First-principles data

Task: estimate the EV93 result for a (10-10) slab of Fe5Si (space group P-3m1) (film thickness 13.6 Å).
Answer: DOS within ~0.2 eV of EF 0.783 states/eV per atom, spin polarization near the Fermi level -29.12 % and highest spin moment of any atom 2.708 Bohr magnetons